Crystal	Symmetry	System	Theory	γ_surf [J m-2]
orthorhombic V₂TiMoO₈ (010) surface	Cmm2	d_slab = 9.9 Å	r2SCAN+rVV10	0.86